Computed values

HSE06 hybrid DFT predicts that GaAl6BN8 (F-43m) has a theoretical widest DOS gap near the Fermi level E$_F$ of 4.488 eV and a theoretical E$_{gap}$ (HOMO-LUMO) of 4.488 eV. DFT (PBEsol) predicts that the (10-11) surface of D019 Fe3Ge (P63/mmc) (15.1 Å film) has an E$_{vac}$ − E$_F$ of 4.36 eV. HSE06 hybrid DFT predicts that the Zr$_2$AgAl$_2$ (100) surface (P4/mbm) (16.6 Å slab) has a density of electronic states g(E) within roughly 0.2 eV on either side of the Fermi level of 0.362 states/eV per atom. HSE06 hybrid DFT gives the BaAg$_2$Te$_2$ (010) surface (Pnma) (6.9 Å slab) an ionisation energy of 4.44 eV. r2SCAN+rVV10 gives a neutral H interstitial in CsMnVCl6 (P312) (27-atom cell, from the pure elements) (remark: doubtful: the reference from which the result counts may be unsound) an energy of formation of 0.35 eV. DFT (PBEsol) gives Cu$_5$Al$_2$ (R$\bar{3}$m) a bulk modulus B$_0$ of 138 GPa. r2SCAN+rVV10 gives Al$_{\mathrm{Mg}}$ in MgNiP (P4/nmm) (sublattice concentration 1/16) a substitutional energy of 0.57 eV. r2SCAN+SOC gives the (010) surface of TiWB2 (Pmc21) (4.5 Å film) an E$_{vac}$ − E$_F$ of 4.46 eV. HSE06 hybrid DFT gives a neutral Au-on-Pt antisite (site 2 of 2) in Pt4AuZn10 (C2/m) (45-atom cell) a density of electronic states g(E) within roughly 0.4 eV on either side of the Fermi level of 0.280 states/eV per atom. HSE06 hybrid DFT gives Ta$_4$IrCo (P4/mcc) (remark: doubtful: it includes the strain energy of another functional's geometry) a formation energy from the elements of -0.28 eV per atom. HSE06 hybrid DFT predicts that the Pd$_4$As (101) surface (P$\bar{4}$2$_1$c) (7.6 Å slab) has an E$_{vac}$ − E$_F$ of 4.55 eV. DFT (PBEsol) gives a neutral S vacancy (next to 2 Ag and 3 Cr) in Ag2Cr3TaS8 (P2/m) (28-atom cell) (remark: not the ground state) a theoretical E$_{gap}$ (HOMO-LUMO) of 0.000 eV. rVV10 gives neutral Ti$_{\mathrm{i}}$ in ordered Hf$_{0.75}$Ti$_{0.25}$SSe (P$\bar{3}$m1) (36-atom supercell, elemental reference states) an energy of formation of -0.99 eV. r2SCAN meta-GGA gives the (100) surface of RhPt5 (Cmmm) (7.8 Å film) an E$_{vac}$ − E$_F$ of 5.57 eV. PBEsol+DMFT predicts that Ti$_{\mathrm{Zr}}$ in ZrCo$_2$Al (Fm$\bar{3}$m) (sublattice concentration 1/8) has a highest long-lived on-site d-electron moment in the paramagnetic (PM) phase of 0.377 μ_B and a largest instantaneous d-shell magnetic moment of 1.575 μ_B. SCAN+rVV10 gives a neutral Sc vacancy in YSc2RhAl3Si2 (Amm2) (36-atom cell) a density of electronic states g(E) within roughly 0.4 eV on either side of the Fermi level of 0.290 states/eV per atom.